Calculated properties

Within r2SCAN-L, a copper-for-nickel substitution (Cu_Ni) in tetragonal Ru2PtNiAl4 intermetallic in P4/mmm, no. 123 (1 out of 4) is found to have a density of states within about 0.4 eV of the Fermi level of 0.277 states/eV per atom.

Within LDA, 1T-hafnium ditelluride is found to have a density of states within about 0.4 eV of the Fermi level of 0.271 states/eV per atom.

merenskyite (palladium ditelluride) was studied in HISS, where its density of states within about 0.4 eV of the Fermi level equals 0.333 states/eV per atom.

Within AM05, orthorhombic ordered W0.75Mo0.25Ge0.25Si1.75 in Imm2, no. 44 is found to have a density of states within about 0.4 eV of the Fermi level of 0.136 states/eV per atom.

A bismuth-for-indium substitution (Bi_In) in rhombohedral Sc3InS (scandium indium sulfide) in R-3m, no. 166 (1 out of 7) was studied in r2SCAN+D3(BJ), where its density of states within about 0.4 eV of the Fermi level equals 0.715 states/eV per atom.

Within PBEsol, a cadmium-for-titanium substitution (Cd_Ti) in B11 AuTi (1 out of 16) is found to have a density of states within about 0.4 eV of the Fermi level of 0.691 states/eV per atom.

Within PBEsol, trigonal Pd2InS3 (palladium indium sulfide) in P-3m1, no. 164 is found to have a density of states within about 0.4 eV of the Fermi level of 0.425 states/eV per atom.

Within HISS, tetragonal Y3Ru2Au intermetallic in P4/mmm, no. 123 is found to have a density of states within about 0.4 eV of the Fermi level of 0.393 states/eV per atom.

SrNi2Ga9 in P6/mmm was studied in PBEsol, where its density of states within about 0.4 eV of the Fermi level equals 0.338 states/eV per atom.

Within LDA, PtNi3Ge2 in P4mm is found to have a density of states within about 0.4 eV of the Fermi level of 0.290 states/eV per atom.

Within PBEsol, monoclinic SrMg3Cu intermetallic in P21/m, no. 11 is found to have a density of states within about 0.4 eV of the Fermi level of 0.542 states/eV per atom.

Within HSE06, a neutral missing copper atom (V_Cu) (site 1 of 2) in hexagonal MgCu6Al intermetallic in P-6m2, no. 187 (simulation box of 24 atoms) is found to have a density of states within about 0.4 eV of the Fermi level of 0.210 states/eV per atom.

An antimony-for-phosphorus substitution (Sb_P) (next to 3 Mo and 3 Ta) in hexagonal ordered Ta0.5Nb0.5Mo2P3 in P-6m2, no. 187 (1 out of 18) was studied in optB88-vdW, where its density of states within about 0.4 eV of the Fermi level equals 0.464 states/eV per atom.

Te substituting for P in La8P3NS3 in R-3m (1 in 6) was studied in PBEsol, where its density of states within about 0.4 eV of the Fermi level equals 0.615 states/eV per atom.

Within r2SCAN+SOC, a selenium-for-tellurium substitution (Se_Te) (next to 1 Ag and 3 Pt) in rhombohedral Pt3Ag3Te8 (platinum silver telluride) in R-3m, no. 166 (1 out of 16) is found to have a density of states within about 0.4 eV of the Fermi level of 0.518 states/eV per atom.

A silicon-for-germanium substitution (Si_Ge) in hexagonal C2GeNb4Sb in P-6m2, no. 187 (1 out of 4) was studied in HSE06, where its density of states within about 0.4 eV of the Fermi level equals 0.371 states/eV per atom.

Pb substituting for Cu in L11 PtCu in R-3m (1 in 16) was studied in TASK, where its density of states within about 0.4 eV of the Fermi level equals 0.433 states/eV per atom.

A phosphorus-for-nitrogen substitution (P_N) (site 4 of 5) in triclinic CHf8N5 in P1, no. 1 (1 out of 10) was studied in BEEF-vdW, where its density of states within about 0.4 eV of the Fermi level equals 0.479 states/eV per atom.

Within HSE06, orthorhombic AgAl intermetallic in Fmm2, no. 42 is found to have a density of states within about 0.4 eV of the Fermi level of 0.303 states/eV per atom.

Within HSE06, Sc substituting for Y in hcp Y in P63/mmc (1 in 36) is found to have a density of states within about 0.4 eV of the Fermi level of 1.420 states/eV per atom.

A neutral missing nitrogen atom (V_N) in trigonal CNSi2Ti4 in P-3m1, no. 164 (simulation box of 32 atoms) was studied in r2SCAN+D3(BJ), where its density of states within about 0.4 eV of the Fermi level equals 0.447 states/eV per atom.

A tin-for-mercury substitution (Sn_Hg) (10-fold site) in monoclinic Ba3Hg10In intermetallic in C2/m, no. 12 (1 out of 20) was studied in BEEF-vdW, where its density of states within about 0.4 eV of the Fermi level equals 0.498 states/eV per atom.

monoclinic Ag8In3 intermetallic in C2/m, no. 12 was studied in r2SCAN, where its density of states within about 0.4 eV of the Fermi level equals 0.265 states/eV per atom.

Within r2SCAN, tetragonal NbAu2Zn3 intermetallic in P4/mmm, no. 123 is found to have a density of states within about 0.4 eV of the Fermi level of 0.383 states/eV per atom.

Within PBEsol, tetragonal IrCoNi2Al4 intermetallic in I4mm, no. 107 is found to have a density of states within about 0.4 eV of the Fermi level of 0.507 states/eV per atom.

Ru substituting for Rh in Rh2CuGe in Fm-3m (1 in 16) was studied in HSE06 (remark: doubtful), where its density of states within about 0.4 eV of the Fermi level equals 0.291 states/eV per atom.

Within HSE06, a scandium-for-titanium substitution (Sc_Ti) in monoclinic TiAg4 intermetallic in C2/m, no. 12 (1 out of 6) is found to have a density of states within about 0.4 eV of the Fermi level of 0.382 states/eV per atom.

Within PBEsol, Tl substituting for In in Hf2Au2In in P42/mnm (1 in 8) is found to have a density of states within about 0.4 eV of the Fermi level of 0.545 states/eV per atom.

An antimony-for-sulfur substitution (Sb_S) in trigonal Hf3SSe3Te2 in P3m1, no. 156 (1 out of 4) was studied in TM, where its density of states within about 0.4 eV of the Fermi level equals 0.229 states/eV per atom.

An indium-for-cadmium substitution (In_Cd) in tetragonal ordered Cs0.5Rb0.5CdSb in P4mm, no. 99 (1 out of 8) was studied in vdW-DF2, where its density of states within about 0.4 eV of the Fermi level equals 0.130 states/eV per atom.

A neutral titanium antisite on the hafnium site (Ti_Hf) in tetragonal ordered Hf0.5Ti0.5NiCuIn in P-4m2, no. 115 (simulation box of 32 atoms) was studied in PBEsol, where its density of states within about 0.4 eV of the Fermi level equals 0.503 states/eV per atom.

Ga substituting for B in MnB2 in P6/mmm (1 in 16) was studied in PBEsol, where its density of states within about 0.4 eV of the Fermi level equals 0.289 states/eV per atom, its net spin moment of the cell equals 0.001 μB and its largest spin moment on one atom equals 2.119 μB.